Computed values

| formula | symmetry | system | method | remark | result |
|---|---|---|---|---|---|
| Ca-substituted ZnO in the rocksalt structure (Ca cation-site fraction 4.17%) | - | stress-free, one quasi-random Zn46Ca2O48 cell | r²SCAN+rVV10 | not checked against measurements | unit-cell edge length a 4.276 Å |
| indium phosphide (InP) | - | vacancy on the P sublattice, charge +1, no free-carrier scattering, 1e20 defects/cm³ | PBEsol (partly with r²SCAN force constants) + T-matrix and Boltzmann transport | the same calculation in r2SCAN missed its lab check on dopants that give free carriers; the defect's scattering is probably a little low; a lower structure may have been missed; this charge state may not be the stable one; rough, as an atom is too loosely held to be harmonic | relative lowering of the 300 K lattice thermal conductivity 78 %; Δ(1/κ) at room temperature 71 m K/kW |
| free-standing TiO2 in the rutile structure (P42/mnm, (001) slab, thickness = 10 cation layers) | - | at +2% biaxial strain, bare | LDA on r²SCAN+rVV10 geometries | not checked against measurements | E_surf (mean of both faces, relative to the equally strained crystal) 1.56 J m-2; magnitude of the vacuum-level step across the film 0.03 eV |
| diamond cubic Si | Fd-3m | Re on Si's site, charge +1, spin 1, about Td symmetry | PBEsol on HSE06 geometries | another electronic state than HSE06's; not a gapped ground state in this method | N↑ − N↓ summed over all Re atoms 0.42 electrons; N↑ − N↓ summed over all Si atoms 1.57 electrons |
| reduced-density amorphous InGaZnO4 (ρ = 4.75 g cm⁻³) | - | O atom (bonded to 1 In, 1 Ga and 1 Zn at 1.84 to 2.09 Å), defect-free, quenched sample 3 | r²SCAN with semicore states | such values missed their lab check; a learned potential made the glass | ¹⁷O QCC (C_Q) 4.62 MHz |
| beta-Ga2O3 | C2/m | W on Ga's site, octahedral Ga site, charge +3, no free-carrier scattering, 1e20 defects/cm³ | PBEsol (partly with r²SCAN force constants) + T-matrix and Boltzmann transport | the same calculation in r2SCAN missed its lab check on dopants that give free carriers; the change in the bonds probably reaches beyond the atoms calculated; the longest shear waves are probably too slow | average phonon-defect scattering rate at 1 THz due to the mass difference only 0.30 ns⁻¹ |
| ferroelectric Pca2_1 Hf0.5Zr0.5O2(001) film sandwiched between W(110) electrodes under short-circuit conditions | - | 8 cation planes thick, ordered alloy, bcc W strained to fit the film, abrupt single-domain model, polarization counted from cubic fluorite, with 1/2 O removed for each outermost cation at its top interface, polarized toward the top interface | PBEsol with a finer k-mesh on r²SCAN+rVV10 geometries | not checked against measurements; includes any change in the interface's reconstruction | formation energy of the O-deficient interface from the stoichiometric one, referenced to O2 at 0 K without correction 4.52 eV per O removed |
| 4H-silicon carbide | - | Zr substitutional on Si (Zr_Si), 4H polytype, quasi-cubic (k) Si site, neutral, 1e20 defects/cm³, averaged over directions | PBEsol (partly with r²SCAN force constants) + T-matrix and Boltzmann transport | the same calculation in r2SCAN missed its lab check; from a small supercell, whose images affect the defect strongly | lattice contribution to the thermal conductivity at 200 K 239 W m⁻¹ K⁻¹; lattice contribution to the thermal conductivity at 400 K 118 W m⁻¹ K⁻¹; lattice contribution to the thermal conductivity at 600 K 82.3 W m⁻¹ K⁻¹ |
| Ru(0001)-p(2×2)-O (θ = 1/4, hcp sites) | - | surface O atom (bonded to 3 Ru, and to Al of the adsorbate; 0.1 Å above the adsorbate-free surface's top heavy atom) beside intact adsorbed AlH3(NMe3), coverage 0.99 per nm² | r²SCAN+rVV10 | at best metastable, as a reacted form is lower | minimum O–Ru bond length 2.05 Å; O-Ru bond length (max) 2.08 Å; distance from surface O to the bonded Al atom of the adsorbate 1.99 Å |
| a-HfO2 surface after ligand exchange of 1.7 OH/nm² by Cl, starting from 6.7 OH/nm² | - | reaction OH(surface) + HCl(g) → Cl(surface) + H2O(g), 1.20 nm² cell | RPBE//r²SCAN+rVV10 | not checked against measurements; a rebuilt layer, which a real surface needn't reach; one patch of a glass that a learned potential made | coverage-averaged reaction energy, 0 → this coverage -0.51 eV; interval-averaged reaction energy (coverage from 0.8/nm² to the current coverage) -0.37 eV |
| aluminum nitride (AlN) | - | N interstitial (N_i), charge +1, spin 1, about Cs symmetry, nucleus: Al with 4 N at 1.87 to 1.90 Å, 4.46 Å from the atom with the most spin, mean of 2 alike | HSE | the isotropic part lacks core polarization | isotropic hyperfine parameter a for ²⁷Al 2.93 MHz; axial part b of the aluminum-27 hyperfine interaction (A∥ = A_iso + 2b) 0.51 MHz |
| O vacancy decorated with 2 H atoms near the amorphous SiO2/amorphous InGaZnO4 interface | - | 2.2 Å into the amorphous InGaZnO4 from interface 1 | TASK | one site in one model; the glass itself may hold the carrier; the passivant doesn't stay bonded at the defect; includes a wider rearrangement of the stack; an unsure charge correction; the same calculation in HSE06 missed its lab check | +4/+2 CTL referenced to the VBM of amorphous InGaZnO4 2.21 eV |